Calculated properties

SnHgCu<sub>2</sub>S<sub>4</sub> in I-42m, neutral V<sub>Sn</sub>, 32-atom supercell, referenced to the pure elements by MACE-MPA-0 (machine-learned potential) => energy of formation 3.18 eV